Computed values

RPBE ΔSCF on r2SCAN+rVV10 geometries gives a surface Cu atom (bonded to H and 9 Cu, and to Si of the adsorbate; 0.1 Å above the adsorbate-free surface's top heavy atom) beside the adsorbed product of the step SiH2Cl* → SiH2* + Cl* (earlier: SiH2Cl2 dissociates at its bond to Cl) on clean Cu(111) (θ = 1.14 nm⁻²) (remark: its lab check passed, but had no case like this; the product may have lower forms) an E_B(Cu 2p3/2) (E_F = 0, calibrated to one experimental line) of 933.03 eV and a Cu 2p3/2 relative binding energy (substrate line set to zero) of 0.22 eV.